First-principles data

Q: What does r2SCAN give for La2MnPd9 (space group P4/mmm, no. 123) (remark: the magnetic order is undecided)?
A: The net magnetization is 0.00 μB/atom.

Q: What does r2SCAN give for CdBeSe2 (space group I-42d)?
A: The calculated density is 5.23 g/cm^3, the energy relative to competing phases is 28 meV per atom and the cohesion energy is 3.31 eV atom⁻¹.

Task: estimate the r2SCAN+rVV10 with the gap of HSE06, with independent particles result for AgMg2InTe4 (space group I-42m, no. 121).
Answer: highest principal refractive index n_max (1550 nm) 2.61

Q: What does Boltzmann equation in r2SCAN, with S's mass set to 195 give for PtS (space group P42/mmc) (temperature: 300, mass of: S, mass: 195.0)?
A: The average lattice thermal conductivity at 300 K (BTE, r2SCAN) with the atomic mass of one element changed is 32.19 W/mK, the maximum directional κL at 300 K from the r2SCAN phonon Boltzmann transport equation with one element's mass modified is 33.67 W/mK, the lowest directional κL at 300 K (r2SCAN, phonon BTE, mass of one element altered) is 29.23 W/mK, the κ_lat anisotropy ratio (max/min) at 300 K from the r2SCAN phonon BTE with mass substitution on a single element is 1.15, the mean phonon thermal conductivity of the isotopically pure crystal at 300 K from the Boltzmann transport equation in r2SCAN, with the mass of one element altered is 32.72 W/mK and the average frequency-normalised phonon broadening at 300 K from Boltzmann transport in r2SCAN with a modified mass for one element is 0.32 %.

Task: estimate the r2SCAN result for the (010) surface plane of beta′-MoO3 (space group P2_1/c, no. 14).
Answer: surface energy γ 0.29 J m-2

Q: What does r2SCAN+rVV10 give for cinnabar (HgS) (space group P3221)?
A: The net magnetization is 0.00 μB/atom.

Task: estimate the HSE06 result for Ag2AlBSe4 (space group I-4, no. 82).
Answer: HSE06 Raman shift of the most intense line above 50 cm⁻¹ 183 1/cm, HSE06 Raman efficiency of the most intense line above 50 cm⁻¹ 563.3 10⁻⁹ per cm and steradian, sum of HSE06 scattering efficiencies of all Raman peaks above 50 cm⁻¹ excluding longitudinal optical phonons 1771.4 10⁻⁹ per cm and steradian, fraction of the total integrated Raman intensity in the strongest peak (HSE06) 32 % and ω_max(Γ) in HSE06 without LO-TO splitting 564 1/cm

Task: estimate the r2SCAN result for Hf2C (space group R-3m, no. 166).
Answer: formation energy -0.74 eV atom⁻¹

Task: estimate the r2SCAN+D4 result for the (01-15) surface of Bi8Te3 (space group R-3m).
Answer: surface energy γ 0.45 J m-2

Q: What does r2SCAN+rVV10 give for Ag2HgSnTe4 (space group I-4, no. 82) (temperature: 300) (remark: without scattering by electrons)?
A: The largest eigenvalue of κ_lat (r2SCAN, phonon BTE, T = 300 K) is 0.62 W/mK, the mean κ_lat at 300 K with no phonon–isotope scattering (r2SCAN phonon BTE) is 0.59 W/mK, the κL along a at 300 K (BTE, r2SCAN) is 0.62 W/mK, the lattice contribution to the thermal conductivity along b at 300 K (Boltzmann transport, r2SCAN meta-GGA) is 0.62 W/mK and the lattice contribution to the c-axis thermal conductivity at 300 K from Boltzmann transport theory at the r2SCAN level is 0.53 W/mK.

Task: estimate the r2SCAN result for the (10-10) surface of MoNiP (space group P-62m) (no spin).
Answer: surface energy γ 2.21 J m-2

Task: estimate the r2SCAN result for BaZnIn (space group Pnma, no. 62).
Answer: formation energy -0.42 eV atom⁻¹

Q: What does r2SCAN+rVV10 give for the (110) surface plane of Ag2TeI4 (space group C2/m, no. 12)?
A: The surface energy γ is 0.10 J m-2.

Q: What does r2SCAN give for hexagonal ZrO?
A: The calculated density is 6.92 g/cm^3, the energy relative to competing phases is -42 meV per atom, the cohesion energy is 7.16 eV atom⁻¹ and the DOS at the Fermi level is 0.02 per eV per atom.

Task: estimate the evGW0 from r2SCAN result for GaSiO3 (space group P-31m).
Answer: smallest direct gap from eigenvalue self-consistent GW0 6.74 eV

Task: estimate the Boltzmann equation in the hybrid HSE06 result for Ca2BiScO6 (space group P2_1/c, no. 14).
Answer: fractional contribution of the wave-like channel to κph at T = 300 K (BTE, HSE06 force constants) 12.82 %, lattice thermal conductivity anisotropy κ_max/κ_min at 300 K (HSE06) 1.18, phonon thermal conductivity κph at 300 K in the direction of poorest heat conduction, calculated with HSE06 3.87 W/mK, mean phonon Γ/ω (HSE06, 300 K) 2.6 % and average lattice thermal conductivity at 300 K from the Boltzmann transport equation (HSE06) 4.13 W/mK

Task: estimate the HSE06 result for P2Te2O9 (space group Cc).
Answer: net magnetization 0.00 μB/atom

Q: What does r2SCAN give for Ba3CaGe3 (space group Cmcm, no. 63)?
A: The calculated density is 4.73 g/cm^3, the cohesion energy is 3.47 eV atom⁻¹ and the DOS at the Fermi level is 0.143 per eV per atom.

Task: estimate the r2SCAN result for the (210) surface plane of TaNb12In3 (space group Fm-3, no. 202).
Answer: surface energy γ 2.21 J m-2

Task: estimate the r2SCAN result for Sr2La2O5 (space group Cmce, no. 64).
Answer: formation energy -3.31 eV atom⁻¹

Task: estimate the r2SCAN result for the (210) surface of Mg3CdO4 (space group Pm-3m).
Answer: surface energy γ 1.23 J m-2

Task: estimate the r2SCAN with spin-orbit coupling result for Sn6Se5 (space group C2/m, no. 12).
Answer: signed inversion gap at the r2SCAN level (positive if normal, negative if inverted) 0.53 eV

Q: What does AMSET without the carriers' screening of phonons (r2SCAN's bands fitted to HSE06's, without spin-orbit coupling) give for CdGaSbS (space group R3m) (temperature: 300, bands: hse06, carriers: electrons, doping: 18)?
A: The thermopower from AMSET for 10¹⁸ cm⁻³ electron doping at 300 K is -223 μV K⁻¹, the AMSET power factor at 300 K and optimal electron doping is 4.6 μW/(cm K²), the maximum n-type power factor along the best axis at 300 K (AMSET) is 6.0 μW/(cm K²), the best-to-worst-axis S²σ ratio at 300 K from AMSET, at the electron concentration that maximizes the best-axis S²σ is 1.5 and the ZT at optimal n-type doping (T = 300 K, assumed κL) is 0.12.

Task: estimate the r2SCAN, with independent particles result for TiNb2C2 (space group C2/c, no. 15).
Answer: film k at 365 nm 2.22 and refractive index n of the film at 365 nm 2.93